solid Zr(CH2tBu)(C5H5)2(Me) (CH2tBu has SMILES CC(C)(C)[CH2-]), molecular crystal, space group Pbca, 8 formula units per primitive cell
functional: rev-vdW-DF2
mean Zr-C bond length: 2.498 Å
shortest intermolecular C-H contact: 2.64 Å
shortest intermolecular H-H contact: 2.10 Å
shortest intermolecular C-C contact: 3.54 Å